Computed values

According to one-shot HSE06 on r2SCAN+rVV10 orbitals and geometries, an unsupported 10-cation-layer (110) film of zinc-blende ZnO (space group F-43m) (Miller indices referred to a 4.5 × 4.5 × 4.5 Å cell, 2×2 surface cell, 6 H2O adsorbed per 58 Å² cell on each surface) (remark: not checked against measurements; sensitive to the arrangement of H) has an IE shift vs. bare film (from bulk Ev, avg. of both faces) of -0.99 eV.
According to r2SCAN+rVV10, a freestanding HfO2 membrane with (101) faces and 8 cation layers, derived from the polar oIII polymorph (Pca2_1) (P along c, 1 Cl⁻ added to the P+ surface and 1 H⁺ to the P− surface per 36 Å²) (remark: not checked against measurements; the bare film is only metastable; sensitive to the arrangement of H) has an IE shift vs. bare film (from bulk Ev, avg. of both faces) of 0.03 eV.
According to r2SCAN+rVV10, a freestanding ZrO2 membrane with (101) faces and 8 cation layers, derived from the polar oIII polymorph (Pca2_1) (polar direction c, strained +3% along both in-plane directions, compensating ions added per 39 Å² cell: 1 OH⁻ on the positive side, 1 H⁺ on the negative side) (remark: not checked against measurements; the bare film is only metastable; sensitive to the arrangement of H) has an IE shift vs. bare film (from bulk Ev, avg. of both faces) of 0.36 eV.
At the one-shot HSE06 on r2SCAN+rVV10 orbitals and geometries level, an isolated GaN(110) slab of 10 cation planes built from the B1 (Fm-3m) phase ((2×2) surface cell of 50 Å², 5 H2O adsorbed per side) (remark: not checked against measurements; the bare film is only metastable; sensitive to the arrangement of H) shows an IE shift vs. bare film (from bulk Ev, avg. of both faces) of -1.79 eV.
According to r2SCAN+rVV10, a freestanding Hf0.5Zr0.5O2 membrane with (100) faces and 6 cation layers, derived from the polar oIII polymorph (Pca2_1) (polar direction c, Hf/Zr/Hf/Zr plane sequence, each surface loses 2 O and gains as many NH per 26 Å² cell) (remark: not checked against measurements; the bare film is only metastable; sensitive to the arrangement of H) has an IE shift vs. bare film (from bulk Ev, avg. of both faces) of -1.98 eV.
According to one-shot HSE06 on r2SCAN+rVV10 orbitals and geometries, a free-standing 4-cation-layer film of hexagonal P-3m1 La2O3 with (0001) faces (Miller indices referred to a 3.9 × 3.9 × 6.1 Å cell, 2×2 surface cell, 3 NH3 adsorbed per 53 Å² cell on each surface) (remark: not checked against measurements; sensitive to the arrangement of H) has an IE shift vs. bare film (from bulk Ev, avg. of both faces) of -1.81 eV.